First-principles data

Within r2SCAN, a gold-for-lead substitution (site 3 of 3) in Pb3Hf2SnO9 [#156] (1 in 9) is found to have a substitution energy of 4.5 eV.
Within HSE06+D3(BJ), a neutral sulfur-on-platinum antisite (next to 3 S, 1 Se and 2 Te) in Pt2S2SeTe [#8] (36-atom cell, from the pure elements) (remark: doubtful: it includes the strain energy of another functional's geometry) is found to have a formation energy of 2.5 eV.
Within LDA, L12 Ni3In is found to have a density of states within about 0.4 eV of the Fermi level of 1.281 states/eV per atom, a spin polarisation near the Fermi level of -13.04 % and a largest spin moment on one atom of 0.135 μB.
Within LDA, the (110) surface of RuPtP [F-43m] (7.8 Å film) is found to have a calculated band gap of 0.0 eV.
A (11-20) slab of BaIrPdO6 [#149] (10.5 Å film) was studied in r2SCAN (remark: doubtful: it includes the strain energy of another functional's geometry), where its surface energy equals 1.2 J/m2.
A (010) slab of Zn5S2SeTe2 [#8] (8.1 Å film) was studied in HSE12, where its electron affinity equals 3.1 eV.
MgZn5Se4Te2 [#157] was studied in HISS, where its calculated smallest direct gap equals 2.621 eV and its hole mass (harmonic mean over directions) equals 0.338 m_e.
Na3LiMn2Br4Cl4 [#6] was studied in GW (G0W0@r2SCAN), where its calculated band gap equals 5.7 eV.